| crystal | symmetry | system | theory | remark | result |
|---|---|---|---|---|---|
| Cd₂Zn₅Te₇ | R3m | - | Stillinger-Weber (force field) | - | minimum optical phonon frequency ω_min at the Γ point (imaginary modes negative) 21.63 cm-1 |
| Ce₂N₂Se | P3̄m1 | (0001)-plane biaxial strain: -1% | DFT-r2SCAN | - | minimum optical phonon frequency ω_min at the Γ point (imaginary modes negative) 118.0 cm-1 |
| Zr₂AuAg | Pmmm | - | PET-OMat-S (machine-learned potential) | doubtful: it relaxed to a cell whose proportions differ from the given one's by over 8% | minimum optical phonon frequency ω_min at the Γ point (imaginary modes negative) 75.12 cm-1 |
| TiAs2O6F2 | P-3m1 | - | SevenNet-0+D3(BJ) (machine-learned potential) | - | minimum optical phonon frequency ω_min at the Γ point (imaginary modes negative) -104.0 cm-1 |
| Pb₂AlNbO₆ | Fm3̄m | - | SOGGA | - | minimum optical phonon frequency ω_min at the Γ point (imaginary modes negative) 32.11 cm-1; ε_∞ (isotropic average) 6.945; directionally averaged long-wavelength refractive index 2.635; linear birefringence (e-ray index minus o-ray index) 0.000 |
| Al₄As₃Sb | Pmm2 | - | DFT-r2SCAN | - | minimum optical phonon frequency ω_min at the Γ point (imaginary modes negative) 73.42 cm-1; average lattice thermal conductivity at 300 K 51.27 W m-1 K-1; isotopically pure lattice thermal conductivity κ_pure at 300 K, averaged over x, y and z 52.14 W m-1 K-1 |
| SnSi₅C₂ | Amm2 | - | PET-OMAD-S (machine-learned potential) | - | minimum optical phonon frequency ω_min at the Γ point (imaginary modes negative) 86.81 cm-1 |
| Mg₄NiRh | Cmmm | - | HISS | - | minimum optical phonon frequency ω_min at the Γ point (imaginary modes negative) 149.8 cm-1 |
| Ti₂AgCu | P4mm | - | PET-MAD-S 1.6 (machine-learned potential) | - | minimum optical phonon frequency ω_min at the Γ point (imaginary modes negative) 145.7 cm-1 |
| KLiPdCl₆ | P312 | - | r2SCAN+D3(BJ) | - | minimum optical phonon frequency ω_min at the Γ point (imaginary modes negative) 45.68 cm-1; ε_∞ (isotropic average) 3.423; directionally averaged long-wavelength refractive index 1.850 |
| SnGe₂S₅Te | P1 | - | rVV10 | - | minimum optical phonon frequency ω_min at the Γ point (imaginary modes negative) 64.05 cm-1 |
| WN₂ | Fd3̄m | - | PET-OMAD-S (machine-learned potential) | - | minimum optical phonon frequency ω_min at the Γ point (imaginary modes negative) 53.46 cm-1 |
| Rb₂MgCdF₆ | Fm3̄m | - | DFT-PBEsol | - | minimum optical phonon frequency ω_min at the Γ point (imaginary modes negative) 69.59 cm-1; ε_∞ (isotropic average) 2.325; average lattice thermal conductivity at 300 K 1.872 W m-1 K-1; isotopically pure lattice thermal conductivity κ_pure at 300 K, averaged over x, y and z 1.879 W m-1 K-1; directionally averaged long-wavelength refractive index 1.525; linear birefringence (e-ray index minus o-ray index) 0.000 |
| LaSn₂ | P3̄m1 | using the SrSn₂ cell parameters | vdW-DF2 | - | minimum optical phonon frequency ω_min at the Γ point (imaginary modes negative) 87.46 cm-1 |
| Hf2Zr2O | P4/mmm | - | DFT-PBEsol | - | minimum optical phonon frequency ω_min at the Γ point (imaginary modes negative) 116.0 cm-1 |
| MgZn₇O₈ | P3m1 | (0001)-plane biaxial strain: -3% | DFT-PBEsol | - | minimum optical phonon frequency ω_min at the Γ point (imaginary modes negative) 82.63 cm-1 |
| rhombohedral Bi | R-3m | +1.6% biaxial strain in the (11-20) plane, other dimensions held | DFT-HSE06 | - | minimum optical phonon frequency ω_min at the Γ point (imaginary modes negative) 91.56 cm-1 |
| TaPd | P4/nmm | +1.6% uniaxial strain along [100], other dimensions held | DFT-PBEsol | - | minimum optical phonon frequency ω_min at the Γ point (imaginary modes negative) 129.7 cm-1 |
| Ga₇As₆N | I4̄m2 | - | DFT-PBEsol | - | minimum optical phonon frequency ω_min at the Γ point (imaginary modes negative) 46.32 cm-1; average lattice thermal conductivity at 300 K 7.828 W m-1 K-1; κ_lat ⊥ c at 300 K 8.805 W m-1 K-1; isotopically pure lattice thermal conductivity κ_pure at 300 K, averaged over x, y and z 7.886 W m-1 K-1 |
| NiIn2 | Fm-3m | +2% biaxial strain in the (001) plane | DFT-r2SCAN | - | minimum optical phonon frequency ω_min at the Γ point (imaginary modes negative) 125.2 cm-1 |
| Hf2GaC | R-3m | +0.75% uniaxial strain along [11-20] | SevenNet-l3i5 (machine-learned potential) | - | minimum optical phonon frequency ω_min at the Γ point (imaginary modes negative) 103.5 cm-1 |
| SrGeAs₂O₈ | C2/m | using the SrGeP₂O₈ cell parameters | DFT-r2SCAN | - | minimum optical phonon frequency ω_min at the Γ point (imaginary modes negative) 50.43 cm-1; ε_∞ (isotropic average) 3.158; directionally averaged long-wavelength refractive index 1.777 |
| NaBaSeF | P4/nmm | on the lattice of NaBaTeF | r2SCAN+D3(BJ)-ATM | - | minimum optical phonon frequency ω_min at the Γ point (imaginary modes negative) 30.92 cm-1; ε_∞ (isotropic average) 3.666; directionally averaged long-wavelength refractive index 1.915; linear birefringence (e-ray index minus o-ray index) -0.082 |
| YGaAl₂N₄ | Pmm2 | - | PET-OMat-S (machine-learned potential) | - | minimum optical phonon frequency ω_min at the Γ point (imaginary modes negative) 138.0 cm-1 |